DFT results

| crystal | system | theory | remark | WF [eV] |
|---|---|---|---|---|
| NbMoTe4 | two-dimensional structure | PBEsol | - | 5.04 |
| SbVN2Cl2 | sheet | PBE | - | 5.64 |
| NbMoS3Se | two-dimensional structure | r²SCAN+rVV10 | doubtful | 6.14 |
| HfSnSe4 | sheet | PBE | - | 5.87 |
| WReS4 | two-dimensional structure, +2% in-plane uniaxial strain perpendicular to the shortest lattice vector | PBE+rVV10L | - | 4.43 |
| SnNb2Te6 | sheet | PBE | - | 4.66 |
| TaWSe4 | two-dimensional structure, +1% in-plane uniaxial strain perpendicular to the shortest lattice vector | PBEsol | - | 5.38 |
| Ta4MoS10 | sheet | PBEsol | - | 5.91 |
| Mo2ReS3Se3 | two-dimensional structure, biaxially strained in plane by -2% | PW91 | doubtful | 4.02 |
| carbon (C) | two-dimensional structure, biaxially strained in plane by -0.8% | r2SCAN | doubtful | 4.20 |
| V4Se3S3Te2 | two-dimensional structure | PBE+D3(BJ) | doubtful | 5.23 |
| Ge2S2TeSe | two-dimensional structure, biaxially strained in plane by -0.8% | LDA | doubtful | 4.99 |
| CuAlPBr | two-dimensional structure, biaxially strained in plane by +1% | LDA | doubtful | 4.65 |
| HfSnS2Te2 | sheet | PBE | doubtful | 5.27 |
| Ge2P2Te | two-dimensional structure, biaxially strained in plane by +2.4% | r²SCAN+D3(BJ) | - | 5.11 |
| Nb2CS2 | two-dimensional structure, uniaxial ε = +1% along the shortest lattice translation | LDA | - | 5.75 |